First-principles data

According to r2SCAN+U, K₃Pu(PO₄)₂ [P2₁/m] has an energy above hull of 0.0 meV/atom and a density of 4.55 g/cm³.
At the r2SCAN+rVV10 level, Cs2H2Te [C2/c] shows an energy of formation of -0.8 eV/atom.
At the r2SCAN level, MnAu₆In [C2/m] shows a resistivity times mean free path along worst axis of 13.2 ×10⁻¹⁶ Ω m² and a spin polarisation of current of 37 %.
According to r2SCAN+SOC, BiMgTi(PO4)3 [R3c] has a valence spin splitting of 6 meV, a valence spin splitting coefficient α of 0.09 eV Å and a conduction spin splitting of 2 meV.
According to r2SCAN+rVV10, Zr3Br4Cl2 [P3m1] has a mean electron mass of 0.76 m_e.
At the r2SCAN+rVV10 level, Y₃InS [Cmcm] shows an electrons per atom (filled shells, Y 4d) of 2.1, a band centre from the Fermi level (filled shells, Y 4d) of -2.03 eV, an electrons per atom (filled shells, In 5s) of 1.2, a band centre from the Fermi level (filled shells, In 5s) of -5.53 eV, an electrons per atom (filled shells, In 5p) of 2.6 and a band centre from the Fermi level (filled shells, In 5p) of -1.50 eV.
At the r2SCAN level, Sr₂YSbO₆ [Fm-3m] shows a highest NQR line (O) of 0.968 MHz.
According to r2SCAN, Y₆Si₂Bi [Immm] has a nearest neighbours (Si–Si) of 2.43 Å, a nearest neighbours (Y–Si) of 2.89 Å and a nearest neighbours (Y–Bi) of 3.22 Å.